CaLi$_{2}$ (#227) was studied in r²SCAN, where its calculated VBM–CBM gap equals 0.00 eV.
WMoRh$_{6}$ (#187) was studied in MACE-MPA-0 (machine-learned potential), where its bulk modulus K equals 315 GPa.
HfNbTi2N4 (I4/mmm) was studied in PBEsol, where its ρ$_{calc}$ equals 8.600 g/cc, its mean NN distance equals 2.165 angstrom, its cell parameter a equals 4.343 angstrom, its unit cell dimension c equals 8.664 angstrom and its avg. NN distance at the Nb site (6 neighbors) equals 2.171 angstrom.
AlB$_{3}$P$_{2}$As$_{2}$ (#156) (+1% (0001) biaxial strain) was studied in LDA, where its volume equals 14.3 Å³/atom.
Within PET-OMAD-S (machine-learned potential), Hg5S2Se3 (R3m) (on the lattice of Cd5S2Se3) (remark: without LO-TO splitting) is found to have a highest Γ-point phonon frequency of 276 cm-1.
SrMg$_{3}$SnN$_{4}$ (#8) was studied in SevenNet-0 (machine-learned potential), where its softest optical mode frequency at q = 0 (negative if unstable) equals 64.44 cm-1.
Within PBEsol, Ru$_{2}$Pt (#155) is found to have a basal-plane resistivity due to electron-phonon scattering at 300 K of 23.47 μΩ cm, a c-axis resistivity due to electron-phonon scattering at 300 K of 17.73 μΩ cm, a λ of 0.561 and an electron mean free path λ (300 K) of 4.070 nm.
Cs$_{2}$Na$_{2}$Mg$_{4}$SbAs$_{3}$ (#107) ((001)-plane biaxial strain: -3.6%, cell clamped out of plane) was studied in WC, where its calculated minimum direct band gap equals 1.063 eV.
Within r²SCANh, Fr$_{2}$MoAgCl$_{6}$ (#225) is found to have a maximum local spin moment of 2.319 μB.
Within r²SCAN+SOC, CaMgInZn$_{3}$ (#139) is found to have a volume of 20.1 Å³/atom.
Within r²SCAN, TiSi$_{5}$C$_{6}$ (#156) is found to have a calculated VBM–CBM gap of 1.24 eV.
Ta$_{8}$MnMo (#2) (7.5 GPa) was studied in MACE-MPA-0 (machine-learned potential), where its volume equals 16.7 Å³/atom.
Within SevenNet-0 (machine-learned potential), TiPdPtAu (#119) is found to have a bulk modulus K of 191 GPa.
CrIr$_{3}$ (#221) (+3% axial strain in the [111] direction) was studied in MACE-MPA-0 (machine-learned potential) (remark: without LO-TO splitting), where its highest Γ-point phonon frequency equals 182 cm-1.
InAu$_{2}$Sb (#6) (under uniaxial strain of +1.5% in the [010] direction, other dimensions fixed) was studied in PBEsol, where its softest optical mode frequency at q = 0 (negative if unstable) equals 39.31 cm-1.
Within HSE06, SiSn (P63mc) is found to have a calculated VBM–CBM gap of 0.95 eV.